{"compound": "ScAlN2", "space_group": "Pmc21", "system": "neutral nitrogen vacancy (VN) (4-fold site), 32-atom supercell, elemental reference states", "method": "PET-OMat-S (machine-learned potential)", "remark": "doubtful: it relaxed to a cell whose proportions differ from the given one's by over 8%", "energy of formation [eV]": 3.53}
{"compound": "Rb2CaNiF6", "space_group": "Fm-3m", "system": "neutral Ca-on-Rb antisite, 30-atom cell, from the pure elements", "method": "HSE06", "remark": "doubtful: it includes the strain energy of another functional's geometry", "energy of formation [eV]": 0.50}
{"compound": "Y3Zn2Al3", "space_group": "Cmcm", "system": "neutral aluminum antisite on the yttrium site (AlY) (next to 5 Al, 6 Y and 4 Zn), 48-atom supercell, elemental reference states", "method": "LDA", "remark": "doubtful: it includes the strain energy of another functional's geometry", "energy of formation [eV]": 1.42}
{"compound": "In2GaAlP4", "space_group": "Pm", "system": "neutral indium vacancy (VIn) (site 2 of 4), 32-atom supercell, elemental reference states", "method": "PBEsol", "energy of formation [eV]": 3.96}
{"compound": "Mg12In3Bi", "space_group": "P4/mmm", "system": "neutral bismuth antisite on the magnesium site (BiMg) (site 5 of 5), 32-atom supercell, elemental reference states", "method": "HSE06", "remark": "doubtful: it includes the strain energy of another functional's geometry", "energy of formation [eV]": 0.18}
{"compound": "Sc2ZrAl6", "space_group": "P6/mmm", "system": "neutral aluminum antisite on the zirconium site (AlZr), 54-atom supercell, elemental reference states", "method": "BLYP", "remark": "doubtful: it includes the strain energy of another functional's geometry", "energy of formation [eV]": 1.27}
{"compound": "VCr2Mn3", "space_group": "P4/mmm", "system": "neutral Mn vacancy (next to 4 Cr and 4 V), 24-atom cell, from the pure elements", "method": "SCAN", "remark": "doubtful: it includes the strain energy of another functional's geometry", "energy of formation [eV]": 2.04}
{"compound": "Pd2CuSn", "space_group": "P4/mmm", "system": "neutral Cu-on-Sn antisite, 32-atom cell, from the pure elements", "method": "HSE06", "remark": "doubtful: it includes the strain energy of another functional's geometry", "energy of formation [eV]": 0.59}
{"compound": "SnPtS3Se", "space_group": "Cm", "system": "neutral sulfur antisite on the selenium site (SSe), 36-atom supercell, elemental reference states", "method": "N12", "remark": "doubtful: it includes the strain energy of another functional's geometry", "energy of formation [eV]": -0.07}
{"compound": "Ti5NbAl2C4", "space_group": "P3m1", "system": "neutral titanium antisite on the aluminum site (TiAl) (next to 6 Al, 3 Nb and 3 Ti), 48-atom supercell, elemental reference states", "method": "r²SCAN", "energy of formation [eV]": 1.10}
{"compound": "Pd5AuAs", "space_group": "P4/mmm", "system": "neutral arsenic vacancy (VAs), 28-atom supercell, elemental reference states", "method": "PET-OMAD-S (machine-learned potential)", "energy of formation [eV]": 3.32}
{"compound": "HgCr2O4", "space_group": "I41/amd", "system": "neutral H interstitial, 28-atom cell, from the pure elements", "method": "PBEsol", "energy of formation [eV]": 1.13}
{"compound": "CdHg3S2Te2", "space_group": "R3m", "system": "neutral mercury antisite on the cadmium site (HgCd), 32-atom supercell, elemental reference states", "method": "r2SCAN+D3(BJ)+SOC", "remark": "doubtful: it includes the strain energy of another functional's geometry", "energy of formation [eV]": 0.62}
{"compound": "disodium hexafluorozirconate", "space_group": "P-31m", "system": "neutral sodium interstitial (Na(i)), 27-atom supercell, elemental reference states", "method": "PBEsol", "energy of formation [eV]": 1.13}
{"compound": "Pb5SnTe6", "space_group": "P2/m", "system": "neutral lead antisite on the tellurium site (PbTe) (site 4 of 4), 24-atom supercell, elemental reference states", "method": "vdW-DF-C09", "remark": "doubtful: it includes the strain energy of another functional's geometry", "energy of formation [eV]": 2.24}
{"compound": "Ba3Hf2MnO9", "space_group": "P-3m1", "system": "neutral hafnium vacancy (VHf), 30-atom supercell, elemental reference states", "method": "PBEsol", "remark": "doubtful", "energy of formation [eV]": 14.00}